Computed values

* La3Sc (Pm-3m): anisotropic Eliashberg theory in PBEsol superconducting transition temperature from anisotropic Eliashberg theory 5.3 K
* TiSnO4 (Cmm2): r²SCAN, for one domain at 0 K magnitude of the longitudinal piezoelectric coefficient d33 along c 13.4 pC/N
* ZrNbAs (I4/mmm): r²SCAN+rVV10 mass per unit volume 7.84 g cm⁻³, cohesive energy 6.25 eV atom⁻¹, density of states at the Fermi level 0.486 per eV per atom
* LiZrRuGe (F-43m): isotropic Eliashberg theory in PBEsol isotropic Eliashberg Tc 10.7 K
* Sr2Y4As3 (P-3m1): r²SCAN+rVV10 cell volume per atom 32 Å³ per atom
* PtGeS (Pmn21): HSE06 hybrid DFT calculated minimum direct band gap 1.71 eV
* KBaBi (P63/mmc): r²SCAN+rVV10 elastic shear modulus 13.8 GPa, E 34.5 GPa
* SrNiF6 (R-3): r²SCAN+U total magnetic moment per atom 0.0 μ_B/atom